{"compound": "orthorhombic AgSCN", "space_group": "Pnnm", "method": "r²SCAN", "mean phonon frequency ⟨ω⟩ for Ag atoms [cm-1]": 64, "mean phonon frequency ⟨ω⟩ for C atoms [cm-1]": 735, "mean phonon frequency ⟨ω⟩ for N atoms [cm-1]": 520, "mean phonon frequency ⟨ω⟩ for S atoms [cm-1]": 257}
{"compound": "NiHfSi", "space_group": "Pnma, #62", "method": "r²SCAN", "centroid of the phonon DOS [cm-1]": 226, "Debye temperature θ_D from the average phonon frequency [K]": 433, "widest gap in the phonon density of states [cm-1]": 104, "phonon zero-point energy E_ZP [meV per atom]": 42.0, "specific heat at constant volume at 298 K [J/g·K]": 0.252}
{"compound": "MoSrSbO₆", "space_group": "P3̄1c, #163", "method": "r2SCAN+U", "mean phonon frequency ⟨ω⟩ for Sr atoms [cm-1]": 115, "mean phonon frequency ⟨ω⟩ for Mo atoms [cm-1]": 252, "mean phonon frequency ⟨ω⟩ for Sb atoms [cm-1]": 225, "mean phonon frequency ⟨ω⟩ for O atoms [cm-1]": 437}
{"compound": "Dy₂Na₂B₂TeO₁₀", "space_group": "P2₁/c, #14", "method": "r²SCAN", "mean phonon frequency ⟨ω⟩ for Na atoms [cm-1]": 167, "mean phonon frequency ⟨ω⟩ for Dy atoms [cm-1]": 146, "mean phonon frequency ⟨ω⟩ for B atoms [cm-1]": 899, "mean phonon frequency ⟨ω⟩ for Te atoms [cm-1]": 262, "mean phonon frequency ⟨ω⟩ for O atoms [cm-1]": 480}
{"compound": "CrCl₂", "space_group": "Pnnm, #58", "method": "r2SCAN+U", "mean phonon frequency ⟨ω⟩ for Cr atoms [cm-1]": 176, "mean phonon frequency ⟨ω⟩ for Cl atoms [cm-1]": 176}
{"compound": "SnZnSr", "space_group": "P6₃/mmc, #194", "method": "r²SCAN", "mean phonon frequency ⟨ω⟩ for Sr atoms [cm-1]": 96, "mean phonon frequency ⟨ω⟩ for Zn atoms [cm-1]": 128, "mean phonon frequency ⟨ω⟩ for Sn atoms [cm-1]": 108}
{"compound": "Al₂S₃", "space_group": "Cc, #9", "method": "r²SCAN", "mean phonon frequency ⟨ω⟩ for Al atoms [cm-1]": 326, "mean phonon frequency ⟨ω⟩ for S atoms [cm-1]": 258}
{"compound": "PtTe", "space_group": "R3̄m, #166", "method": "r2SCAN+rVV10", "mean phonon frequency ⟨ω⟩ for Pt atoms [cm-1]": 116, "mean phonon frequency ⟨ω⟩ for Te atoms [cm-1]": 126}
{"compound": "IrPTe", "space_group": "P2₁3, #198", "method": "r²SCAN", "mean phonon frequency ⟨ω⟩ for Ir atoms [cm-1]": 151, "mean phonon frequency ⟨ω⟩ for P atoms [cm-1]": 348, "mean phonon frequency ⟨ω⟩ for Te atoms [cm-1]": 173}
{"compound": "C₂₆H₂₀CoN₁₀S₂", "space_group": "C2/m, #12", "method": "r2SCAN+rVV10", "mean phonon frequency ⟨ω⟩ for Co atoms [cm-1]": 197, "mean phonon frequency ⟨ω⟩ for C atoms [cm-1]": 857, "mean phonon frequency ⟨ω⟩ for N atoms [cm-1]": 745, "mean phonon frequency ⟨ω⟩ for H atoms [cm-1]": 1643, "mean phonon frequency ⟨ω⟩ for S atoms [cm-1]": 205}
{"compound": "FeNiMg₃₀O₃₂", "space_group": "P4/mmm, #123", "method": "r2SCAN+U", "mean phonon frequency ⟨ω⟩ for Mg atoms [cm-1]": 351, "mean phonon frequency ⟨ω⟩ for Ni atoms [cm-1]": 230, "mean phonon frequency ⟨ω⟩ for Fe atoms [cm-1]": 229, "mean phonon frequency ⟨ω⟩ for O atoms [cm-1]": 447}
{"compound": "Sr₇H₁₂Cl₂", "space_group": "P6̄, #174", "method": "r²SCAN", "mean phonon frequency ⟨ω⟩ for Sr atoms [cm-1]": 120, "mean phonon frequency ⟨ω⟩ for H atoms [cm-1]": 827, "mean phonon frequency ⟨ω⟩ for Cl atoms [cm-1]": 145}